Simulation summary

Q: What does GGA-PBEsol give for Pb2AlTaO6 in Fm-3m?
A: The incompressibility is 188 GPa.

Task: estimate the PET-MAD-S 1.6 (machine-learned potential) result for SnPb2S2Te in P3m1.
Answer: GH 23.80 GPa, polycrystalline Young's modulus (Hill) 61.49 GPa, elastic stiffness constant C11 77.85 GPa, elastic stiffness constant C12 30.93 GPa, elastic stiffness constant C13 38.99 GPa and elastic stiffness constant C33 68.97 GPa

Q: What does GGA-PBE give for Zn4SnO5 in I-4?
A: The cell volume per atom is 14 Å^3/atom.

Task: estimate the GGA-PBEsol result for Ge substituting for Si (next to 1 Mo, 5 Pt and 2 Si) in MoPt2Si3 in Pmc21 (1 in 12).
Answer: D(E) averaged from about 0.4 eV below to about 0.4 eV above EF 0.220 states/eV per atom

Task: estimate the GGA-PBEsol result for a neutral lanthanum self-interstitial in hexagonal lanthanum oxide (30-atom simulation cell) (remark: doubtful: the moment doesn't fit the electron count, so bands are partly filled on this k-mesh).
Answer: net spin magnetization integrated over the cell 0.585 μB and maximum spin magnetic moment on a single atom 0.051 μB

Task: estimate the MACE-MPA-0+D3(BJ) (machine-learned potential) result for a sulfur atom occupying a nitrogen lattice site (next to 1 Al and 5 Sc) in AlSc3N4 in I4/mmm (1/16 substitution).
Answer: substitution energy 1.3 eV

Q: What does GGA-PBE give for a (10-10) slab of hexagonal diamond silicon (hydrogen-terminated film, 13.3 Å thick)?
A: The VBM depth below vacuum is 4.5 eV.

Task: estimate the GGA-PBE result for a (100) slab of Ag2S (silver sulfide) in Cmcm (thickness t = 4.6 Å).
Answer: CBM depth below vacuum 3.5 eV
Experimentally, Ag2S (P21/c) has an electron affinity of 3.66 eV.